* AlAs₂Ga₃P₂ (Fmm2, no. 42): GFN1-xTB (tight binding) Hill-averaged shear modulus GH 32.56 GPa, Young's modulus (Voigt–Reuss–Hill average) 82.70 GPa, Poisson's ratio (Voigt–Reuss–Hill average) 0.270, Vickers hardness (empirical model) 4.917 GPa, polycrystalline longitudinal sound velocity 5.022 km s⁻¹, polycrystalline shear wave velocity 2.819 km s⁻¹
* Co₄Ge₂La₃ScSi₂ (I4mm, no. 107): MACE-MPA-0 (machine-learned potential) (remark: doubtful: it relaxed to a cell whose proportions differ from the given one's by over 8%) Hill-averaged shear modulus GH 33.80 GPa, Young's modulus (Voigt–Reuss–Hill average) 86.31 GPa, highest Γ-point phonon frequency of the simulation cell 323.5 cm^-1, mixing energy relative to La₂Co₂GeSi and Sc₂Co₂GeSi in the P4mm structure 19.47 meV per atom, Poisson's ratio (Voigt–Reuss–Hill average) 0.277, polycrystalline longitudinal sound velocity 4.116 km s⁻¹
* Ag₃AuHg₄S₄ (P1̄, no. 2): MACE-MPA-0 (machine-learned potential) Hill-averaged shear modulus GH 4.92 GPa, Young's modulus (Voigt–Reuss–Hill average) 13.53 GPa, highest Γ-point phonon frequency of the simulation cell 323.0 cm^-1, Poisson's ratio (Voigt–Reuss–Hill average) 0.376, polycrystalline longitudinal sound velocity 1.799 km s⁻¹, polycrystalline shear wave velocity 0.802 km s⁻¹
* AgW₇ (Cmmm, no. 65): EAM (force field) (remark: doubtful: the cell is unstable against strain in DFT) Hill-averaged shear modulus GH 120.2 GPa, Young's modulus (Voigt–Reuss–Hill average) 312.8 GPa, Poisson's ratio (Voigt–Reuss–Hill average) 0.301, polycrystalline longitudinal sound velocity 4.859 km s⁻¹, polycrystalline shear wave velocity 2.594 km s⁻¹, ΘD (elastic) 340.9 K
* CaCdMg₂Se₄ (I4/mmm, no. 139): PET-MAD-S 1.6 (machine-learned potential) Hill-averaged shear modulus GH 37.08 GPa, Young's modulus (Voigt–Reuss–Hill average) 92.88 GPa, elastic stiffness coefficient c11 117.1 GPa, elastic stiffness coefficient c12 30.34 GPa, elastic stiffness coefficient c13 36.18 GPa, elastic stiffness coefficient c33 123.6 GPa
* thallium(III) chloride (C2/m, no. 12): PET-OMat-S+D3(BJ) (machine-learned potential) Hill-averaged shear modulus GH 6.01 GPa, Young's modulus (Voigt–Reuss–Hill average) 15.64 GPa, Poisson's ratio (Voigt–Reuss–Hill average) 0.301
* AlAu₂GaZr₂ (P4̄m2, no. 115): HSE06 Hill-averaged shear modulus GH 60.46 GPa, Young's modulus (Voigt–Reuss–Hill average) 156.8 GPa, mixing energy relative to ZrAuGa and ZrAuAl in the F4̄3m structure -0.325 meV per atom, Poisson's ratio (Voigt–Reuss–Hill average) 0.297, polycrystalline longitudinal sound velocity 4.804 km s⁻¹, polycrystalline shear wave velocity 2.582 km s⁻¹
* Co₈N (Fm3̄m, no. 225): MACE-MPA-0 (machine-learned potential) Hill-averaged shear modulus GH 98.72 GPa, Young's modulus (Voigt–Reuss–Hill average) 251.4 GPa, elastic stiffness coefficient c11 285.2 GPa, elastic stiffness coefficient c12 135.0 GPa, elastic stiffness coefficient c44 118.6 GPa, Poisson's ratio (Voigt–Reuss–Hill average) 0.274